First-principles data

Compound & System & Theory & Remark & O 1s binding energy shift in the initial-state approximation, relative to the O mean in the pristine film [eV] & Initial-state O 1s core-level shift (CLS) from the same atom's binding energy in the pristine structure [eV] \\
\hline
InGaZnO$_4$ (amorphous, quench rate = 270 K/ps) & O atom (bonded to 1 In and 3 Zn; to 1 In and 2 Zn without the defect; 2.49 Å from the defect) at interstitial H (charge +1; as a hydroxyl; nearest metals Ga at 2.5 Å, In at 2.7 Å, Zn at 3.0 Å, In at 3.2 Å and Ga at 3.6 Å) & r2SCAN & not checked against measurements; a learned potential made the glass; without the cell's charged background, about 0.2 eV higher per unit of positive charge; with the core hole its sign may differ & 0.01 & -0.01 \\